TiTa4Mo (F-43m) was studied in PBEsol+DMFT, where its highest long-lived on-site d-electron moment in the paramagnetic (PM) phase equals 0.173 Bohr magnetons, its max. instantaneous d moment equals 1.856 Bohr magnetons and its mass enhancement factor equals 1.085.
Within PBEsol+DMFT, VRhCoPt (Pmmm) is found to have a highest long-lived on-site d-electron moment in the paramagnetic (PM) phase of 0.413 Bohr magnetons, a max. instantaneous d moment of 1.873 Bohr magnetons and a mass enhancement factor of 1.465.
Y₅Nb₂O₁₂ (C2/m, #12) ((001) plane strained biaxially by -2%) was studied in PBEsol+DMFT, where its highest long-lived on-site d-electron moment in the paramagnetic (PM) phase equals 0.073 Bohr magnetons, its max. instantaneous d moment equals 1.414 Bohr magnetons and its mass enhancement factor equals 1.143.
Mn₃Pt₂Pd₅ (P4/mmm, #123) was studied in PBEsol+DMFT, where its highest long-lived on-site d-electron moment in the paramagnetic (PM) phase equals 3.913 Bohr magnetons and its max. instantaneous d moment equals 4.008 Bohr magnetons.
Within PBEsol+DMFT, WMoSi₃C₅ (R3m, #160) is found to have a highest long-lived on-site d-electron moment in the paramagnetic (PM) phase of 0.131 Bohr magnetons, a max. instantaneous d moment of 1.741 Bohr magnetons and a mass enhancement factor of 1.055.
Within PBEsol+DMFT, NbO (I-4m2) is found to have a highest long-lived on-site d-electron moment in the paramagnetic (PM) phase of 0.128 Bohr magnetons, a max. instantaneous d moment of 1.598 Bohr magnetons and a mass enhancement factor of 1.118.
Cr₅NiTe₈ (P2/m, #10) ((001) biaxial strain, ε_∥ = -1.5%, ε_⊥ = 0) was studied in PBEsol+DMFT, where its highest long-lived on-site d-electron moment in the paramagnetic (PM) phase equals 3.311 Bohr magnetons and its max. instantaneous d moment equals 3.557 Bohr magnetons.
SrCo4P3 (P4/mmm) (on the lattice of SrRh4P3) was studied in PBEsol+DMFT, where its highest long-lived on-site d-electron moment in the paramagnetic (PM) phase equals 0.257 Bohr magnetons, its max. instantaneous d moment equals 1.453 Bohr magnetons and its mass enhancement factor equals 1.452.
Within PBEsol+DMFT, Ti₂VMoS₈ (Pmm2, #25) is found to have a highest long-lived on-site d-electron moment in the paramagnetic (PM) phase of 0.263 Bohr magnetons, a max. instantaneous d moment of 1.799 Bohr magnetons and a mass enhancement factor of 1.242.
Within PBEsol+DMFT, Sr₂Ni₄Si₃ (I-4m2, #119) is found to have a highest long-lived on-site d-electron moment in the paramagnetic (PM) phase of 0.183 Bohr magnetons, a max. instantaneous d moment of 0.969 Bohr magnetons and a mass enhancement factor of 1.359.
BaV₃O₈ (C2/m, #12) ((001) biaxial strain, ε_∥ = +2%, ε_⊥ = 0) was studied in PBEsol+DMFT, where its highest long-lived on-site d-electron moment in the paramagnetic (PM) phase equals 0.933 Bohr magnetons and its max. instantaneous d moment equals 1.530 Bohr magnetons.
MoCrSb₄ (Cm, #8) ((001) plane strained biaxially by -1.2%) was studied in PBEsol+DMFT, where its highest long-lived on-site d-electron moment in the paramagnetic (PM) phase equals 2.272 Bohr magnetons and its max. instantaneous d moment equals 2.916 Bohr magnetons.
VZnCd₂Ga₃ (C2/m, #12) was studied in PBEsol+DMFT, where its highest long-lived on-site d-electron moment in the paramagnetic (PM) phase equals 0.344 Bohr magnetons, its max. instantaneous d moment equals 2.047 Bohr magnetons and its mass enhancement factor equals 1.220.
V₃Mn₅Co₃Zn (P3m1, #156) was studied in PBEsol+DMFT, where its highest long-lived on-site d-electron moment in the paramagnetic (PM) phase equals 0.622 Bohr magnetons, its max. instantaneous d moment equals 2.096 Bohr magnetons and its mass enhancement factor equals 1.526.
Ni₇Sn₃ (C2/m, #12) was studied in PBEsol+DMFT, where its highest long-lived on-site d-electron moment in the paramagnetic (PM) phase equals 0.086 Bohr magnetons, its max. instantaneous d moment equals 0.983 Bohr magnetons and its mass enhancement factor equals 1.420.
Ta₃Mn₈Mg (P3m1, #156) (in the Ta₃Mn₈Zn lattice) was studied in PBEsol+DMFT, where its highest long-lived on-site d-electron moment in the paramagnetic (PM) phase equals 0.676 Bohr magnetons, its max. instantaneous d moment equals 2.086 Bohr magnetons and its mass enhancement factor equals 1.486.
Co₂Sn₃Pb (Fmm2, #42) was studied in PBEsol+DMFT, where its highest long-lived on-site d-electron moment in the paramagnetic (PM) phase equals 0.227 Bohr magnetons, its max. instantaneous d moment equals 1.412 Bohr magnetons and its mass enhancement factor equals 1.407.
FeCo3Ge (Cmcm) (at 6 GPa) was studied in PBEsol+DMFT, where its highest long-lived on-site d-electron moment in the paramagnetic (PM) phase equals 2.477 Bohr magnetons and its max. instantaneous d moment equals 2.700 Bohr magnetons.
MoNi3Si5 (P3m1) was studied in PBEsol+DMFT, where its highest long-lived on-site d-electron moment in the paramagnetic (PM) phase equals 0.192 Bohr magnetons, its max. instantaneous d moment equals 1.777 Bohr magnetons and its mass enhancement factor equals 1.137.
Within PBEsol+DMFT, Mn₂Pt₅Co (P3m1, #156) ((0001) plane strained biaxially by +1.5%) is found to have a highest long-lived on-site d-electron moment in the paramagnetic (PM) phase of 3.792 Bohr magnetons and a max. instantaneous d moment of 3.917 Bohr magnetons.
ZrTiNi4Te6 (Pm) was studied in PBEsol+DMFT, where its highest long-lived on-site d-electron moment in the paramagnetic (PM) phase equals 0.248 Bohr magnetons, its max. instantaneous d moment equals 1.606 Bohr magnetons and its mass enhancement factor equals 1.419.
Within PBEsol+DMFT, La₃IrNi₂Pb₃ (P-62m, #189) ((0001) plane strained biaxially by -1.5%) is found to have a highest long-lived on-site d-electron moment in the paramagnetic (PM) phase of 0.062 Bohr magnetons, a max. instantaneous d moment of 1.000 Bohr magnetons and a mass enhancement factor of 1.108.
IrCo₃Ni₂ (Amm2, #38) was studied in PBEsol+DMFT, where its highest long-lived on-site d-electron moment in the paramagnetic (PM) phase equals 1.193 Bohr magnetons, its max. instantaneous d moment equals 1.738 Bohr magnetons and its mass enhancement factor equals 2.394.
Within PBEsol+DMFT, SmFeGa (P4/nmm, #129) (in the SmFeSi lattice) is found to have a highest long-lived on-site d-electron moment in the paramagnetic (PM) phase of 1.234 Bohr magnetons, a max. instantaneous d moment of 2.091 Bohr magnetons and a mass enhancement factor of 2.249.